First-principles data

[r2SCAN+D3(BJ)] TiPt3SSe7 (space group Cm), neutral Pt vacancy (site 1 of 3), 24-atom cell: average outward relaxation of the first-neighbor shell around the defect = -0.128 Å, maximum host-atom displacement Δr_max = 0.717 Å
[r²SCAN] cubic HfAuAl (space group F-43m, No. 216), Hf_Al⁰, 48-site supercell: average outward relaxation of the first-neighbor shell around the defect = 0.045 Å, maximum host-atom displacement Δr_max = 0.053 Å
[r²SCAN] tetragonal LiMgBN2 (space group I-4m2, No. 119), V_Mg⁰, 45-site supercell: average outward relaxation of the first-neighbor shell around the defect = 0.193 Å, maximum host-atom displacement Δr_max = 0.224 Å
[r²SCAN] orthorhombic La5SnGe2 (space group Fmmm, No. 69), V_Ge⁰, 32-site supercell: average outward relaxation of the first-neighbor shell around the defect = 0.034 Å, maximum host-atom displacement Δr_max = 0.143 Å
[r²SCAN] cubic cadmium hexafluorozirconate (space group Fm-3m, No. 225), Cd_Zr⁰, 32-site supercell: average outward relaxation of the first-neighbor shell around the defect = 0.073 Å, maximum host-atom displacement Δr_max = 0.073 Å
[r²SCAN] Y3ScIn4 (space group P4/mmm), neutral In vacancy (8-fold site), 32-atom cell: average outward relaxation of the first-neighbor shell around the defect = -0.066 Å, maximum host-atom displacement Δr_max = 0.102 Å
[r²SCAN] tetragonal La2PdNi4Sb3 (space group P-4m2, No. 115), V_Sb⁰ (5-fold site), 30-site supercell: average outward relaxation of the first-neighbor shell around the defect = -0.735 Å, maximum host-atom displacement Δr_max = 1.782 Å
[r²SCAN] monoclinic YSc4Al2N7 (space group C2/m, No. 12), Sc_Al⁰, 42-site supercell: average outward relaxation of the first-neighbor shell around the defect = 0.068 Å, maximum host-atom displacement Δr_max = 0.100 Å
[r²SCAN] hexagonal RaIn2P2 (space group P63/mmc, No. 194), V_Ra⁰, 30-site supercell: average outward relaxation of the first-neighbor shell around the defect = 0.056 Å, maximum host-atom displacement Δr_max = 0.076 Å
[r2SCAN+rVV10] trigonal Sn3GeS3Se5 (space group P3m1, No. 156), V_Se⁰ (site 2 of 5), 48-site supercell: average outward relaxation of the first-neighbor shell around the defect = -0.008 Å, maximum host-atom displacement Δr_max = 0.609 Å
[r²SCAN] orthorhombic Y3GeTe2 (space group Immm, No. 71), V_Te⁰, 30-site supercell: average outward relaxation of the first-neighbor shell around the defect = -0.059 Å, maximum host-atom displacement Δr_max = 0.111 Å
[r²SCAN] BaFeNiP2 (space group C2), neutral Fe vacancy, 30-atom cell: average outward relaxation of the first-neighbor shell around the defect = -0.059 Å, maximum host-atom displacement Δr_max = 0.127 Å
[GGA-PBEsol] Ba2UCu2S5 (space group C2/m), neutral U-on-Cu antisite, 30-atom cell: average outward relaxation of the first-neighbor shell around the defect = 0.195 Å, maximum host-atom displacement Δr_max = 0.358 Å
[HSE06] K2BaMnV2O8 (space group P-3m1), neutral K vacancy, 28-atom cell (remark: doubtful: the result may have an error that comes from the set-up or the analysis): average outward relaxation of the first-neighbor shell around the defect = 0.086 Å
[r²SCAN] monoclinic Cd4SnS3Te2 (space group Cm, No. 8), V_Te⁰ (next to 3 Cd and 3 Sn), 30-site supercell: average outward relaxation of the first-neighbor shell around the defect = -0.019 Å, maximum host-atom displacement Δr_max = 0.419 Å
[r²SCAN] YSc2In3N6 (space group P4/mmm), neutral Y vacancy, 48-atom cell: average outward relaxation of the first-neighbor shell around the defect = 0.082 Å, maximum host-atom displacement Δr_max = 0.093 Å
[r²SCAN] orthorhombic YHfCu10 (space group Pmmm, No. 47), Hf_Cu⁰ (site 3 of 5), 24-site supercell: average outward relaxation of the first-neighbor shell around the defect = 0.077 Å, maximum host-atom displacement Δr_max = 0.212 Å
[r²SCAN] orthorhombic TiMoNi2Al4 (space group Pmm2, No. 25), V_Mo⁰, 32-site supercell: average outward relaxation of the first-neighbor shell around the defect = -0.015 Å, maximum host-atom displacement Δr_max = 0.097 Å
[GGA-PBEsol] tetragonal YIr2Si2 (space group P4/nmm, No. 129), Ir_Y⁰, 30-site supercell: average outward relaxation of the first-neighbor shell around the defect = -0.036 Å, maximum host-atom displacement Δr_max = 0.120 Å
[r²SCAN] tetragonal Sr2OPo (space group P4/nmm, No. 129), V_O⁰, 32-site supercell: average outward relaxation of the first-neighbor shell around the defect = 0.121 Å, maximum host-atom displacement Δr_max = 0.162 Å
[r²SCAN] AgInSn (space group P2/m), neutral In-on-Sn antisite, 24-atom cell: average outward relaxation of the first-neighbor shell around the defect = -0.012 Å, maximum host-atom displacement Δr_max = 0.045 Å
[r²SCAN] Cu14InGa (space group P4/mmm), neutral Cu vacancy (site 3 of 5), 32-atom cell: average outward relaxation of the first-neighbor shell around the defect = -0.018 Å, maximum host-atom displacement Δr_max = 0.151 Å
[r²SCAN] HfTiMoNi (space group F-43m), neutral Mo vacancy, 32-atom cell: average outward relaxation of the first-neighbor shell around the defect = -0.065 Å, maximum host-atom displacement Δr_max = 0.181 Å
[HSE06] rhombohedral Ca3Y3AgS8 (space group R-3m, No. 166), V_S⁰ (6-fold site), 30-site supercell: average outward relaxation of the first-neighbor shell around the defect = -0.030 Å, maximum host-atom displacement Δr_max = 0.038 Å